the reaction Rh(EtCp)(cod)* + O* → Rh(EtCp)* + cyclo[CH(O)CH2CH2CHCHCH2CH2CH]* on Rh(100) (cod: 1,5-cyclooctadiene) was studied in harmonic transition-state theory on RPBE//rev-vdW-DF2 (remark: only an estimate, as no saddle converged), where its log10 of the backward rate constant in s⁻¹ (300 °C, per site at unit coverages) equals -29.6. the reaction N2O* → NO* + N* on Mo(110) precovered with 4.5 N(CH3)2 per nm² (1.12 nm² cell) was studied in harmonic transition-state theory on rev-vdW-DF2 (remark: this method missed its lab check on clean surfaces' barriers; the layer rearranges into a higher form than its reference, and a lower one may exist; no saddle, as the path falls straight to the products), where its log10 of the backward rate constant in s⁻¹ (300 °C, per site at unit coverages) equals -8.7. Within harmonic transition-state theory on r²SCAN+rVV10//rev-vdW-DF2, the elementary step H2* → 2H* on Ru(10-15) in the presence of 2.4 acac* per nm² (1.69 nm² cell, acac: acetylacetonate) (remark: the same calculation in rev-vdW-DF2 missed its lab check on clean surfaces' barriers) is found to have a log10 of the backward rate constant in s⁻¹ (300 °C, per site at unit coverages) of 8.0 and a log10 of the reaction probability per collision from the gas (300 °C, if the layer doesn't block it) of 0.0. the elementary step Al(C2H5)3I* → Al(C2H5)2I* + C2H5* over Al/Cu-terminated CuAl2(101) (θ phase) was studied in harmonic transition-state theory on r²SCAN+rVV10//rev-vdW-DF2 (remark: the same calculation in rev-vdW-DF2 missed its lab check on barriers; a bond is so stretched that an adsorbate may be little more than its pieces; the surface itself rearranges; the barrier may be too low, as DFT didn't follow the whole path), where its log10 of the backward rate constant in s⁻¹ (300 °C, per site at unit coverages) equals -3.3. Within harmonic transition-state theory on optB88-vdW//rev-vdW-DF2, the surface step SiH3CH3* → CH3* + SiH3* on NiSi(111), nickel/silicon-terminated, precovered by 0.6 iPr-dad per nm² (1.54 nm² cell, iPr-dad: 1,4-diisopropyl-1,4-diazabutadiene) (remark: the same calculation in rev-vdW-DF2 missed its lab check on clean surfaces' barriers; a lower path, on which other bonds change too, may exist) is found to have a log10 of the backward rate constant in s⁻¹ (300 °C, per site at unit coverages) of -13.5 and a log10 of the reaction probability per collision from the gas (300 °C, if the layer doesn't block it) of -14.7.